| Compound | Symmetry | Functional | Result |
|---|---|---|---|
| ordered Hf0.8Ti0.2C | I4/m, #87 | DFT (r2SCAN) | net magnetic moment 0.0 μB per atom |
| chalcopyrite MgSiP2 | I-42d | derived from diffusion Monte Carlo on cohesion (with LDA's fixed nodes) and from the RPA on formation and cohesion (on r2SCAN's orbitals) | shortfall of the RPA's cohesive energy 0.08 eV per atom |